Calculated properties

formula & space group & case & theory & remark & substitution energy [eV] \\
\hline
MgSnSb$_{2}$ & I-42d, tetragonal & Cu$_{Mg}$ defect, 1 of 10 replaced & r2SCAN meta-GGA & - & 1.4 \\
Ga$_{2}$O$_{3}$ & R3m, rhombohedral & Sn$_{Ga}$ defect (5-fold site), 1 of 14 replaced & HSE06 hybrid DFT & doubtful: it includes the strain energy of another functional's geometry & 3.6 \\
A-type Y$_{2}$O$_{3}$ & - & W$_{Y}$ defect, 1 of 18 replaced & r²SCAN+rVV10 & - & 7.3 \\
2H-CuAlO$_{2}$ & P6$_{3}$/mmc, hexagonal & Zn$_{Cu}$ defect, 1 of 8 replaced & BEEF-vdW & doubtful: it includes the strain energy of another functional's geometry & 0.7 \\
In2SeS & P63mc & Ga substituting for In (site 1 of 4), 1 in 24 & rVV10 & - & -0.1 \\
K$_{3}$Au$_{3}$As$_{2}$ & R-3m, rhombohedral & Cd$_{Au}$ defect, 1 of 12 replaced & MACE-MPA-0 (machine-learned potential) & - & 0.4 \\
zinc-blende AlP & F-43m & Mo substituting for Al, 1 in 27 & r2SCAN meta-GGA & doubtful & 3.1 \\
Mg$_{3}$Pd$_{4}$Al$_{2}$ & P-3m1, trigonal & Ag$_{Pd}$ defect (8-fold site), 1 of 16 replaced & r2SCAN meta-GGA & - & 1.4 \\
SrHOBr & C2/m, monoclinic & S$_{O}$ defect, 1 of 8 replaced & DFT (PBEsol) & - & 3.1 \\
SnB$_{4}$O$_{7}$ & Pmn2$_{1}$, orthorhombic & Ga$_{B}$ defect (site 1 of 2), 1 of 16 replaced & HSE06 hybrid DFT & doubtful: it includes the strain energy of another functional's geometry & 2.6 \\
TaWGe & P31m, trigonal & Zr$_{Ta}$ defect, 1 of 9 replaced & DFT (PBEsol) & - & -0.8 \\
Ti2WMoSe8 & Imm2 & Cl substituting for Se (site 3 of 4), 1 in 16 & r²SCAN+D3(BJ) & - & -1.0 \\
Ti$_{7}$WC$_{6}$N$_{2}$ & Pm, monoclinic & Hf$_{Ti}$ defect (site 1 of 7), 1 of 14 replaced & PET-OMAD-S (machine-learned potential) & - & 0.2 \\
full-Heusler MnCo$_{2}$Ge & - & Ga$_{Mn}$ defect, 1 of 8 replaced & r2SCAN meta-GGA & - & 0.9 \\
L12 TaCo$_{3}$ & - & Mn$_{Ta}$ defect, 1 of 8 replaced & r²SCAN+rVV10 & doubtful: it includes the strain energy of another functional's geometry & 0.4 \\
chalcopyrite CdGeAs$_{2}$ & - & Bi$_{Ge}$ defect, 1 of 10 replaced & DFT (PBEsol) & - & 1.1 \\